Computed values

r2SCAN+rVV10 run on MnVSe3F [Cm] finished: cell volume per atom = 18.9 Å³/atom
HSEsol run on NbRbCs2Se4 [#62] finished: calculated band gap = 2.97 eV
r²SCAN run on Sr4Ru2TeO12 [C2/m] finished: magnetic moment per atom = 0.00 μB per atom
r²SCAN run on InMg3N3 [#194] finished: calculated band gap = 1.23 eV